DFT results

Formula; Theory; Remark; Radius of the largest interstitial hole, to the nearest nucleus [Å]
the Σ99 (771)[1-10] symmetric tilt grain boundary in rock-salt MgO; r²SCAN; "a lower structure may exist; may depend on the cell's size"; 1.82